First-principles data

* tetragonal AuIn$_3$P$_4$ (I$\bar{4}$2m): PET-OMAD-S (machine-learned potential) (remark: without LO-TO splitting) highest Γ-point phonon frequency 318 cm⁻¹